[BEEF-vdW on rev-vdW-DF2 geometries] hydroxylated m-ZrO2(-111), 4.5 bridging OH groups per nm², ordered monolayer of the aminosilane C10H17NSi (O-H* + R-SiMe2(NMe2) → O-SiMe2R* + HNMe2, R = phenyl), 2.25 molecules per nm², 1 per cell (remark: not checked against measurements): grafting energy per molecule from the vapour onto the ungrafted surface (favourable when negative) = -0.97 eV